- an O vacancy near the interface of amorphous Al2O3 on amorphous SiO2, 5.4 Å into the amorphous Al2O3 from interface 2, at a site bonded to 2 Al: TASK (remark: one site in one model; a nearby site is lower; a lower state of another sort isn't counted; includes a wider rearrangement of the stack; not converged with the cell's size; a lower structure may be missing; the same calculation in HSE06 missed its lab check) defect level (+2/0) above E$_V$ of a-Al$_2$O$_3$ 3.72 eV